Simulation summary

An O atom (bonded to 1 In, 1 Ga and 1 Zn; to 2 In, 1 Ga and 1 Zn without the defect; 3.05 Å from the defect) at interstitial H (charge -1; as a hydroxyl; nearest metals Ga at 2.2 Å, In at 2.6 Å, In at 2.6 Å, Zn at 2.9 Å and In at 3.4 Å) in amorphous InGaZnO4 (cooled at 270 K/ps) was studied in HSE06 on r2SCAN geometries (remark: such values missed their lab check; a learned potential made the glass; it may ionize in a larger cell; metals trap two of the electrons, and in HSE06 such forms are almost never as stable as charge +1), where its quadrupole coupling C_Q of ¹⁷O equals 5.88 MHz.
An O atom (bonded to 2 In and 1 Ga at 1.87 to 2.21 Å) in amorphous oxide with a metal composition of In:Ga:Zn = 2:1:1 (defect-free, melt-quenched sample 7) was studied in r2SCAN (remark: such values missed their lab check; a learned potential made the glass), where its quadrupole coupling C_Q of ¹⁷O equals 6.00 MHz and its field-gradient asymmetry η equals 0.36.
Within HSE06 on r2SCAN geometries, an O atom (neighbours Ga at 1.91 Å (which has 5 O), In at 2.23 Å (6 O), In at 2.47 Å (6 O), In at 2.50 Å (6 O), In at 2.52 Å (5 O); 2.79 Å from the defect) at interstitial H (charge -1; as H on metal; nearest metals In at 1.8 Å, In at 2.2 Å, Ga at 2.3 Å, In at 2.6 Å and Ga at 3.5 Å) in indium gallium oxide (amorphous, 2 In per 1 Ga) (remark: such values missed their lab check; a learned potential made the glass; usually not the lowest form at this charge) is found to have a quadrupole coupling C_Q of ¹⁷O of -3.29 MHz and a field-gradient asymmetry η of 0.87.
Within HSE06 on r2SCAN geometries, an O atom (bonded to 1 In, 1 Ga and 2 Zn at 1.97 to 2.20 Å) in amorphous In-Ga-Zn oxide (In:Ga:Zn = 2:2:1) (defect-free, quenched sample 4) (remark: such values missed their lab check; a learned potential made the glass) is found to have a quadrupole coupling C_Q of ¹⁷O of 1.85 MHz.
Within r2SCAN, an O atom (bonded to 1 In and 3 Zn; 3.68 Å from the defect) at interstitial H (charge -1; as a hydroxyl; nearest metals Zn at 2.0 Å, Zn at 2.2 Å, Zn at 2.6 Å, In at 2.6 Å and Zn at 2.7 Å) in indium zinc oxide (amorphous, 1 In per 3 Zn) (remark: such values missed their lab check; a learned potential made the glass; it may ionize in a larger cell; metals trap two of the electrons, and in HSE06 such forms are almost never as stable as charge +1) is found to have a quadrupole coupling C_Q of ¹⁷O of 3.20 MHz and a field-gradient asymmetry η of 0.77.
Within HSE06 on r2SCAN geometries, an O atom (bonded to 2 Ga and 2 Zn; 3.05 Å from the defect) at an O vacancy holding one H (charge +1; as H on metal; the missing O was bonded to 1 In and 2 Zn; nearest metals Zn at 1.8 Å, In at 2.0 Å, Zn at 2.8 Å, Zn at 2.9 Å and Zn at 3.0 Å) in amorphous In-Ga-Zn oxide (In:Ga:Zn = 1:1:2) (remark: such values missed their lab check; a learned potential made the glass) is found to have a quadrupole coupling C_Q of ¹⁷O of 3.04 MHz.
An O atom (bonded to 1 In, 1 Ga and 1 Zn; 2.68 Å from the defect) at interstitial H (charge +1; as a hydroxyl; nearest metals Ga at 2.5 Å, Ga at 2.6 Å, In at 2.9 Å, In at 3.3 Å and Zn at 3.5 Å) in amorphous oxide with a metal composition of In:Ga:Zn = 1:3:2 was studied in r2SCAN (remark: such values missed their lab check; a learned potential made the glass), where its quadrupole coupling C_Q of ¹⁷O equals 5.25 MHz and its field-gradient asymmetry η equals 0.04.
An O atom (bonded to 1 In and 3 Zn at 1.89 to 2.23 Å) in amorphous In-Ga-Zn oxide (In:Ga:Zn = 2:1:3) (defect-free, quenched sample 1) was studied in HSE06 on r2SCAN geometries (remark: such values missed their lab check; a learned potential made the glass), where its quadrupole coupling C_Q of ¹⁷O equals -2.76 MHz.
Within r2SCAN, an O atom (bonded to 4 In; 3.54 Å from the defect) at an O vacancy holding two H (charge 0; as two H on metals; the missing O was bonded to 3 In; nearest metals In at 2.0 Å, In at 2.2 Å, In at 2.5 Å, Zn at 2.6 Å and In at 3.6 Å) in amorphous oxide with a metal composition of In:Ga:Zn = 3:1:1 (remark: such values missed their lab check; a learned potential made the glass; the sign means little, as η is near 1) is found to have a quadrupole coupling C_Q of ¹⁷O of -2.42 MHz and a field-gradient asymmetry η of 0.93.
Within HSE06 on r2SCAN geometries, an O atom (bonded to 1 In, 1 Ga and 1 Zn; 2.92 Å from the defect) at an O vacancy holding two H (charge +2; as one H on metal and a hydroxyl; the missing O was bonded to 2 In and 1 Ga; nearest metals Ga at 1.7 Å, In at 2.1 Å, Zn at 3.2 Å, In at 3.3 Å and Zn at 3.4 Å) in amorphous oxide with a metal composition of In:Ga:Zn = 5:1:6 (remark: such values missed their lab check; a learned potential made the glass) is found to have a quadrupole coupling C_Q of ¹⁷O of 4.59 MHz.
An O atom (bonded to 3 In and 1 Zn at 1.95 to 2.25 Å) in amorphous oxide with a metal composition of In:Ga:Zn = 4:2:3 (defect-free, melt-quenched sample 5) was studied in LAK on r2SCAN geometries (remark: such values missed their lab check; a learned potential made the glass; the sign means little, as η is near 1), where its quadrupole coupling C_Q of ¹⁷O equals -1.46 MHz.
Within LAK on r2SCAN geometries, an O atom (bonded to 4 Zn; 3.12 Å from the defect) at interstitial H (charge -1; as H on metal; nearest metals Zn at 1.6 Å, Zn at 1.7 Å, Ga at 2.3 Å, Zn at 2.9 Å and Zn at 3.0 Å) in amorphous oxide with a metal composition of In:Ga:Zn = 1:3:6 (remark: such values missed their lab check; a learned potential made the glass; usually not the lowest form at this charge) is found to have a quadrupole coupling C_Q of ¹⁷O of 2.23 MHz.